Formula, Symmetry, Case, Theory, Surface energy [J/m2]
Cd2BeO3, Cmc21, "(110) surface, ending in O over CdBeO", r²SCAN, 1.11
rhombohedral La3BiO6, "R-3, No. 148", "(21-34) slab, LaO2-terminated, with La beneath", r²SCAN, 0.75
tetragonal Au2Be, "I4/mmm, No. 139", "(0 0 1) slab, Au-terminated, with Be beneath", r²SCAN, 0.80
cubic perovskite cesium strontium trifluoride, -, "(1 0 0) slab, terminated by a half-occupied layer of CsF, with SrF2 beneath", r²SCAN, 0.42